Calculated properties

methylated amorphous SiO2 (a model of SiOCH), with 2.8 Si-CH3 and 1.4 OH per nm², carrying the product of O-H* + Ru(dmpd)2 → O-Ru(dmpd)* + Hdmpd, reaction Ru(dmpd)* + H2 → RuH* + Hdmpd, 1.45 nm² cell, gas at 10 Pa | transition-state theory on optB88-vdW//r²SCAN+rVV10 (remark: not checked against measurements; one patch of a glass that a learned potential made; the precursor's own reaction is doubtful; the slab may have a lower form) | E_a for desorption of the gaseous product (Arrhenius, 250 °C) 3.55 eV | log10 of the desorption rate constant of the gaseous product in s⁻¹ at 250 °C -13.3
bare amorphous HfO2, reaction Mo(CO)6 → Mo(CO)5* + CO, 1.19 nm² cell, gas at 10 Pa | transition-state theory on HSE06-D3(BJ)//r²SCAN+rVV10 (remark: not checked against measurements; one patch of a glass that a learned potential made) | E_a for desorption of the gaseous product (Arrhenius, 250 °C) 0.20 eV | log10 of the desorption rate constant of the gaseous product in s⁻¹ at 250 °C 12.5